Calculations on yttrium scandium aluminum oxide (YSc3Al4O12) in Pm with SevenNet-0 (machine-learned potential) yield an average volume per atom of 10 A^3/atom.